intermetallic La$_{12}$Sn$_3$Al [P4/mmm] | PET-OMat-S (machine-learned potential) | lowest optical phonon at the zone centre (negative if imaginary): 31.26 cm⁻¹
sodium platinum oxide Na$_2$PtO$_3$ [C2/m] | MACE-MPA-0 (machine-learned potential) | lowest optical phonon at the zone centre (negative if imaginary): 108.5 cm⁻¹
K$_2$NaHfOF$_5$ [I4mm] | SevenNet-l3i5 (machine-learned potential) | lowest optical phonon at the zone centre (negative if imaginary): -70.61 cm⁻¹
magnesium cadmium selenide MgCdSe$_2$ [P3m1], keeping the MgZnSe$_2$ lattice | DFT-PBEsol | lowest optical phonon at the zone centre (negative if imaginary): 17.08 cm⁻¹ | mean electronic relative permittivity: 5.870 | long-wavelength refractive index (mean over directions): 2.423
Be2CuScTe4 [I-42m] | SevenNet-l3i5 (machine-learned potential) | lowest optical phonon at the zone centre (negative if imaginary): 60.01 cm⁻¹
radium chromium sulfide RaCrS$_2$ [P4/nmm] | DFT-PBEsol | lowest optical phonon at the zone centre (negative if imaginary): 42.39 cm⁻¹
intermetallic Nb$_6$CoRh [P-4m2] | MACE-MPA-0 (machine-learned potential) | lowest optical phonon at the zone centre (negative if imaginary): 72.07 cm⁻¹
niobium tungsten aluminum carbide Nb$_3$WAl$_2$C$_2$ [P3m1] | PET-OMat-S (machine-learned potential) | lowest optical phonon at the zone centre (negative if imaginary): 70.71 cm⁻¹
titanium gallium selenide Ti$_6$Ga$_2$Se [Fm-3m] | DFT-PBEsol | lowest optical phonon at the zone centre (negative if imaginary): 93.26 cm⁻¹
intermetallic Ag$_8$Zr [I4/mmm] | GFN1-xTB (tight binding) | lowest optical phonon at the zone centre (negative if imaginary): 76.31 cm⁻¹
Ca$_2$Pb$_4$Se$_3$S$_3$ [P2/m] | DFT (LDA) | lowest optical phonon at the zone centre (negative if imaginary): 34.48 cm⁻¹
intermetallic V$_4$WRu [P4/mmm] | MACE-MPA-0 (machine-learned potential) | lowest optical phonon at the zone centre (negative if imaginary): 95.09 cm⁻¹